Calculated properties

At the r2SCAN level, CdNiF6 in R-3 shows a density of 4.83 g/cm³, an E_compound − E_competing phases of -106 meV per atom and an atomisation energy per atom of 3.40 eV per atom. At the r2SCAN+rVV10 level, V2O5 in C2/m (no spin) shows an E_form of -2.5 eV per atom. In experiments on V2O5 (Pmmn), the formation enthalpy is -1551.3 kJ/mol (298 K). According to r2SCAN, Cs2Ti2O5 (cesium dititanate) in C2/m has a density of 4.54 g/cm³, an E_compound − E_competing phases of -16 meV per atom and an atomisation energy per atom of 5.67 eV per atom. According to r2SCAN+U, LiAgV2Cl6 in R3 has a density of 3.37 g/cm³.